We ran HSE06 on r²SCAN geometries on a Zn atom (bonded to 4 O; to 5 O without the defect; 2.30 Å from the defect) at interstitial H (charge +1; as a hydroxyl; nearest metals Zn at 2.3 Å, Zn at 2.4 Å, Zn at 2.5 Å, In at 2.5 Å and In at 2.7 Å) in non-crystalline InGaZnO4 (remark: such values missed their lab check; a learned potential made the glass) and found that its ⁶⁷Zn C_Q is -21.9 MHz.
When the (Ge(Si) + Ge(Si)) complex in low quartz (silica) (in the q = 0 charge state) is calculated with r2SCAN, the Bader charge on a single Si atom at 3.8 Å from the defect centre is 3.25 e, the Bader charge on a single Si atom at 3.9 Å from the defect centre is 3.25 e, the Bader charge on a single Si atom at 4.1 Å from the defect centre is 3.25 e, the Bader charge on a single O atom at 4.4 Å from the defect centre is -1.63 e, the Bader charge on a single Si atom at 4.5 Å from the defect centre is 3.25 e and the Bader charge on a single O atom at 4.7 Å from the defect centre is -1.63 e.
We ran ωB97M-V//r²SCAN+rVV10 on the etch step (*Si)2(*SiH)Si(OH) + HF(g) → (*Si)2SiF(OH) + *SiH2 (HF breaking the Si-Si dimer bond) on H-terminated Si(100)-(2×1), one H per dimer atom (surface area of 1.18 nm² per cell) (remark: r2SCAN+rVV10 missed its lab check on barriers) and found that its barrier height measured from the adsorbed state is 1.75 eV, its energy of the transition state relative to the isolated reactants is 1.23 eV and its transition-state energy relative to the final state, E_TS − E_FS is 2.89 eV.
When a free-standing (100) film of 6 cation layers cut from non-polar orthorhombic (Pbcn) HfO2 (indexed on a 4.9 × 5.7 × 5.2 Å cell, with 2 H2O taken up on each face per 30 Å² cell) is calculated with r²SCAN on r²SCAN+rVV10 geometries (remark: not checked against measurements; sensitive to the arrangement of H), the magnitude of the vacuum potential step across the slab is 0.00 eV.
When an O vacancy (charge +1; the missing O was bonded to 3 Ga; nearest metals Ga at 1.7 Å, Ga at 1.7 Å, Ga at 1.8 Å, Ga at 3.7 Å and Ga at 3.7 Å) in non-crystalline Ga2O3 is calculated with r2SCAN (remark: not checked against measurements; a learned potential made the glass; this form is never the stable one in HSE06), the standard deviation of the complete electron paramagnetic resonance line shape from hyperfine coupling to indium, gallium and hydrogen nuclei is 73.8 mT, the overall ESR hyperfine broadening from In, Ga and H nuclei (standard deviation σ, single dominant nucleus excluded) is 45.0 mT and the PR_spin (fraction of cell, ≈180 atoms) is 0.045.
When the reaction Hf(NMe2)4 → C8H23HfN4* + H* (by C-H scission; Hf(NMe2)4 = tetrakis(dimethylamido)hafnium) at a full inhibitor layer of pivalic acid (bound by tBuCOOH → C5H9O2* + ½ H2; 3.8 per nm²) on pristine Ru(0001) (at a gas pressure of 10 Pa, in a 1.57 nm² simulation cell) is calculated with transition-state theory on rev-vdW-DF2//r²SCAN+rVV10 (remark: not checked against measurements; assumes that the H is carried off; with estimated vibrations), the log10 of the site-normalised net rate (s⁻¹) at 150 °C, parallel reactions not considered is -18.5, the log10 of the site-normalised net rate (s⁻¹) at 250 °C, parallel reactions not considered is -16.2 and the log10 of the site-normalised net rate (s⁻¹) at 350 °C, parallel reactions not considered is -14.7.
When an F atom (bonded to C, and to Al of the surface; one of 2 alike) of intact adsorbed hexafluoroacetylacetone (enol) on clean α-Al2O3(0001) slab (0.73 nm⁻² coverage) is calculated with PBEsol ΔSCF on r²SCAN+rVV10 geometries (remark: its lab check passed, but had no case like this; at best metastable, as a reacted form is lower; a bond of the surface opens), the F 1s XPS peak position on a binding-energy scale zeroed at the adsorbate-free surface's vacuum level and calibrated with one measured line is 693.69 eV.
When adsorbed atomic F on the (110) surface of Mo (Im-3m) (unreconstructed, with the step along [1-11], on the vicinal (5 4 -1) surface with terraces 11.5 Å wide, one F per 8.1 Å of step, with F in the terrace's middle, bonded to 3 Mo of the terrace) is calculated with RPBE on rescaled PBEsol geometries (remark: not checked against measurements), the ΔE vs. lowest-energy terrace site is 0.01 eV.